InAlP2 in P3m1, -2.25% uniaxial strain along [0001]
functional: GFN1-xTB (tight binding)
strain energy per atom: 4.361 meV per atom
applied uniaxial stress (σ > 0 for tension): -2.671 GPa

trigonal Se in P3121, +1.12% shear strain between [0001] and [1-100]
functional: DFT-LDA
remark: doubtful: it relaxed to a cell whose proportions differ from the given one's by over 8%
strain energy per atom: 0.376 meV per atom
shear component of the stress tensor: 0.569 GPa

1T-SnS₂, sheared by +2.25% between the [0001] and [112̄0] axes
functional: rev-vdW-DF2
strain energy per atom: 0.376 meV per atom
shear component of the stress tensor: 0.236 GPa

K₂CdSiTe₄ in I4̄2m, no. 121, sheared by +3.6% between the [110] and [001] axes
functional: r2SCAN meta-GGA
strain energy per atom: 1.217 meV per atom
shear component of the stress tensor: 0.324 GPa

wurtzite InP, (112̄0) plane strained biaxially by -0.8%
functional: WC
strain energy per atom: 1.302 meV per atom
average in-plane stress (tensile positive): -1.013 GPa

alpha-As₂Te₃ in C2/m, no. 12, (001) plane strained biaxially by +2%
functional: DFT-LDA
strain energy per atom: 4.000 meV per atom
average in-plane stress (tensile positive): 1.208 GPa

RbCsMgBrCl3 in I4mm, +3% biaxial strain in the (001) plane, other dimensions held
functional: DFT (PBEsol)
strain energy per atom: 7.523 meV per atom
average in-plane stress (tensile positive): 1.289 GPa

Ga3AlN4 in P-43m, +1.6% uniaxial strain along [001], other dimensions held
functional: GFN1-xTB (tight binding)
strain energy per atom: 1.484 meV per atom
applied uniaxial stress (σ > 0 for tension): 2.304 GPa

LaAuO₂ in R3̄m, no. 166, +1.5% equibiaxial strain in (0001), other strain components zero
functional: N12
strain energy per atom: 4.914 meV per atom
average in-plane stress (tensile positive): 3.069 GPa

TiAg₃ in P6₃/mmc, no. 194, +2% equibiaxial strain in (0001), other strain components zero
functional: MACE-MPA-0 (machine-learned potential)
strain energy per atom: 7.840 meV per atom
average in-plane stress (tensile positive): 3.352 GPa

Al₂In₂N₂PAs in Pmm2, no. 25, (100) plane strained biaxially by -1%
functional: MACE-MPA-0 (machine-learned potential)
remark: doubtful: it relaxed to a cell whose proportions differ from the given one's by over 8%
strain energy per atom: 1.374 meV per atom
average in-plane stress (tensile positive): -1.256 GPa

K2NaH2F in Cm, +2.4% biaxial strain in the (001) plane
functional: r2SCAN meta-GGA
strain energy per atom: 3.016 meV per atom
average in-plane stress (tensile positive): 1.046 GPa

NaCl-type MgSe, +4.5% equibiaxial strain in (110), other strain components zero
functional: DFT-LDA
strain energy per atom: 36.50 meV per atom
average in-plane stress (tensile positive): 6.228 GPa

SrCaO₄ in C2, no. 5, (001) plane strained biaxially by -3%
functional: r2SCAN-L
strain energy per atom: 13.24 meV per atom
average in-plane stress (tensile positive): -4.831 GPa

CdI2-type NiO₂, sheared by +2.4% between the [11̄00] and [0001] axes
functional: DFT-LDA
remark: doubtful: it relaxed to a cell whose proportions differ from the given one's by over 8%
strain energy per atom: 0.221 meV per atom
shear component of the stress tensor: 0.273 GPa

stannite Cu₂CdSiTe₄, uniaxial strain ε = -3% along [100]
functional: DFT (PBEsol)
strain energy per atom: 3.064 meV per atom
applied uniaxial stress (σ > 0 for tension): -1.157 GPa

TiP₂O₆F₂ in P3̄m1, no. 164, (0001) plane strained biaxially by +1.5%
functional: SevenNet-l3i5+D3(BJ) (machine-learned potential)
strain energy per atom: 4.059 meV per atom
average in-plane stress (tensile positive): 3.313 GPa

Ba3CaTe4 in Cmmm, +2% biaxial strain in the (001) plane
functional: r2SCAN meta-GGA
strain energy per atom: 6.086 meV per atom
average in-plane stress (tensile positive): 1.153 GPa

altaite (PbTe), [111] axis strained by +3.6%, remaining dimensions unchanged
functional: GFN1-xTB (tight binding)
strain energy per atom: 14.06 meV per atom
applied uniaxial stress (σ > 0 for tension): 4.082 GPa

W3MoS2Se6 in P3m1, +1.5% biaxial strain in the (0001) plane, other dimensions held
functional: GFN1-xTB (tight binding)
remark: doubtful: it relaxed to a cell whose proportions differ from the given one's by over 8%
strain energy per atom: 5.108 meV per atom
average in-plane stress (tensile positive): 2.862 GPa

Ba2CN2Br2 in C2/m, -1.5% biaxial strain in the (001) plane, other dimensions held
functional: r2SCAN meta-GGA
strain energy per atom: 3.582 meV per atom
average in-plane stress (tensile positive): -1.474 GPa

Al4P3As in P-4m2, +0.8% uniaxial strain along [100]
functional: r2SCAN meta-GGA
strain energy per atom: 0.549 meV per atom
applied uniaxial stress (σ > 0 for tension): 1.047 GPa

Al₄N₃P in P4̄3m, no. 215, +2.25% equibiaxial strain in (001), other strain components zero
functional: DFT-LDA
strain energy per atom: 13.15 meV per atom
average in-plane stress (tensile positive): 7.461 GPa

In2AlP2As in I-4m2, -1.6% biaxial strain in the (001) plane
functional: r2SCAN meta-GGA
strain energy per atom: 4.198 meV per atom
average in-plane stress (tensile positive): -1.720 GPa

tetragonal SiS₂ in I4̄2d, no. 122, (110) plane strained biaxially by -0.8%
functional: DFT (PBEsol)
strain energy per atom: 0.540 meV per atom
average in-plane stress (tensile positive): -0.447 GPa

In3Al3Sb2As4 in P3m1, -2% biaxial strain in the (11-20) plane
functional: r2SCAN meta-GGA
strain energy per atom: 8.552 meV per atom
average in-plane stress (tensile positive): -2.494 GPa

La₆AsP₃Se₂ in C2, no. 5, (100) plane strained biaxially by +1.6%
functional: PET-OMat-S (machine-learned potential)
strain energy per atom: 4.457 meV per atom
average in-plane stress (tensile positive): 1.569 GPa

MgZnTe₂ in P4̄m2, no. 115, uniaxial strain ε = -2.4% along [001]
functional: DFT-LDA
strain energy per atom: 1.681 meV per atom
applied uniaxial stress (σ > 0 for tension): -0.720 GPa

AgNi₂VS₄ in P4̄2m, no. 111, uniaxial strain ε = +1.2% along [110]
functional: MACE-MPA-0 (machine-learned potential)
strain energy per atom: 0.368 meV per atom
applied uniaxial stress (σ > 0 for tension): 0.489 GPa

Ga₅N₃As₂ in R3m, no. 160, (101̄0) plane strained biaxially by -1%
functional: r2SCAN meta-GGA
strain energy per atom: 2.385 meV per atom
average in-plane stress (tensile positive): -2.508 GPa

Ga₂Al₃P₃As₂ in R3m, no. 160, (0001) plane strained biaxially by -1%
functional: MACE-MPA-0 (machine-learned potential)
strain energy per atom: 2.469 meV per atom
average in-plane stress (tensile positive): -1.829 GPa

MgZr3 in I4/mmm, +1.5% biaxial strain in the (001) plane
functional: DFT-LDA
strain energy per atom: 4.429 meV per atom
average in-plane stress (tensile positive): 2.192 GPa